First-principles data

[HSE] TaNbO5 (Pmn21) (remark: doubtful: it includes the strain energy of another functional's geometry): excess enthalpy over a mechanical mixture of Pmmn Ta2O5 and Pmmn Nb2O5 = 1.366 meV/atom
[r2SCAN+rVV10] Sn2SSe3 (Pm), sheet, 1 layer (remark: doubtful): ionization potential (IP) = 6.4 eV
[r²SCAN] Nb4TaC4N (Amm2): electronic DOS in a window of about ±0.4 eV centered on the Fermi energy = 0.650 states/eV per atom
[r²SCAN] Pb3SSeTe (P3m1) (remark: doubtful: it includes the strain energy of another functional's geometry): heat of formation = -0.6 eV/atom
[GGA-PBE] Sn4GeSi3 (Pm), Sb at the Sn position (next to 1 Ge and 3 Si), x_Sb = 6.25%: a = 7.501 Å, lattice parameter b = 4.297 Å, c-axis length = 7.508 Å, doped-site bond distance d_avg, averaged over the 4 nearest neighbours = 2.746 Å, atomic volume change ΔΩ/Ω_0 = 0.611 %
[r²SCAN] L10 CoNi (P4/mmm), (110) surface, 8.6 Å film: magnetic moment per atom = 1.3 Bohr magnetons per atom
[r2SCAN+rVV10] ZrPI (P3m1), isolated sheet, 3-layer slab (remark: doubtful): E_vac − E_F = 6.8 eV
[GGA-PBEsol] MgInAlO4 (R3m), Hg substituting for Al, 1 in 4: a = 3.355 Å, doped-site bond distance d_avg, averaged over the 5 nearest neighbours = 2.145 Å, atomic volume change ΔΩ/Ω_0 = 4.347 %
[GGA-PBE] chalcopyrite copper gallium diselenide, Cl at the Se position, x_Cl = 12.5%: computed energy gap between occupied and unoccupied states = 0.000 eV
[DFT-LDA] PtPdSi2 (Pmn21), neutral O interstitial, 32-atom cell: electronic DOS in a window of about ±0.4 eV centered on the Fermi energy = 0.248 states/eV per atom
[GGA-PBEsol] Sc3Ga2N5 (C2/m): electron effective mass m* = 0.37 mₑ
[MACE-MPA-0 (machine-learned potential)] CsRbLi4I6 (C2/m): heat of formation = -1.4 eV/atom
[GGA-PBE] zinc telluride (ZnTe) (I-4m2), Cl at the Te position, biaxial ε_∥ = +1.2% on (001), 25% Cl (remark: doubtful): total spin magnetic moment of the cell = 0.278 μB, max. atomic spin moment m_s = 0.023 μB
[GGA-PBEsol] In2Al3Sb5 (R3m): computed band gap E_g = 0.5 eV
[HSE] CrPt3Se8 (P2/m): magnetic moment per atom = 0.2 Bohr magnetons per atom
[PW91] Ni2GeSi (Pmm2), (1 1 0) surface plane, 11.4-Å-thick slab: E_vac − E_F = 4.7 eV
[PBE+D3(BJ)] Pt3SSe5 (Cm): electronic DOS in a window of about ±0.2 eV centered on the Fermi energy = 0.201 states/eV per atom
[GGA-PBEsol] hexagonal diamond tin (P63/mmc): a = 4.603 Å, c-axis length = 7.561 Å, ρ_calc = 5.683 g cm⁻³, average nearest-neighbor distance ⟨d_NN⟩ = 2.821 Å, smallest separation between two non-hydrogen atoms = 2.821 Å [lab value: Sn (body-centred tetragonal, I41/amd): density = 7.28 g/cm³]
[PBE+D3(BJ)] β-lithium sulfate, (1 0 0) surface plane, 8.1-Å-thick slab: conduction band minimum below the vacuum level = 1.3 eV
[GGA-PBEsol] hafnium titanate (HfTiO4) (I41/amd): ρ_calc = 6.714 g cm⁻³, average nearest-neighbor distance ⟨d_NN⟩ = 1.845 Å, a = 6.737 Å, c-axis length = 6.330 Å, mean bond length at the Ti site for 4-fold coordination = 1.796 Å [lab value: HfTiO4 (Pbcn): density = 7.21 g/cm³]
[GGA-PBE] InN (F-43m), (110) surface, 3.5 Å film: conduction band minimum below the vacuum level = 4.2 eV [lab value: InN (P63mc): electron affinity = 5.8 eV (approximate value)]
[DFT-LDA] cupric oxide (CuO), film with its surfaces parallel to the (101) planes, about 8 Å thick, with selenium in place of the outermost oxygen: electronic DOS in a window of about ±0.2 eV centered on the Fermi energy = 0.535 states/eV per atom, max. atomic spin moment m_s = 0.000 μB
[WC] In2PSb (P3m1), (11-20) surface plane, 4.4-Å-thick slab (remark: doubtful: it includes the strain energy of another functional's geometry): surface energy = 0.4 J m-2
[r2SCAN+D3(BJ)-ATM+SOC] W2MoS6 (Cm), isolated sheet, 1L (remark: doubtful: it includes the strain energy of another functional's geometry): heat of formation = -0.9 eV/atom
[r²SCAN] Hf2CN (P-3m1), neutral C vacancy, 36-atom supercell, referenced to the pure elements: formation energy E_f = 1.3 eV
[EAM (force field)] Fe2PtNi (Pmmm): bulk modulus = 167 GPa
[DFT-LDA] FeB-type TiSi (Pnma), (001) surface, 10.0 Å film: electronic DOS in a window of about ±0.2 eV centered on the Fermi energy = 0.885 states/eV per atom
[MACE-MPA-0+D3(BJ) (machine-learned potential)] CdZnO2 (Cm), (010) surface, 3.4 Å film: surface energy = 0.9 J m-2
[GGA-PBE] LiAg3Cl4 (C2/m), (1 0 0) surface plane, 19.1-Å-thick slab: average nearest-neighbor distance ⟨d_NN⟩ = 2.620 Å, slab thickness between the outermost nuclei = 16.50 Å, minimum interatomic distance = 2.425 Å
[SevenNet-l3i5+D3(BJ) (machine-learned potential)] GaAl4P5 (I-4): atomic volume = 20 Å³ per atom
[GGA-PBE] β-gallium oxide, (1 0 0) surface plane, 18.2-Å-thick slab: surface energy = 0.5 J m-2
[r2SCAN+D3(BJ)-ATM] yttrium nitride (YN) (P63/mmc), neutral Y vacancy, 48-atom simulation cell, N-rich chemical potentials: formation energy E_f = 6.0 eV